First-principles data

Bi2RuFeLa6 in R3m, #160 by PET-OMat-S (machine-learned potential) (remark: doubtful: the cell and its end members may not have kept one structure) -> ΔE_mix vs. R3m La3FeBi and R3m La3RuBi -4.399 meV/atom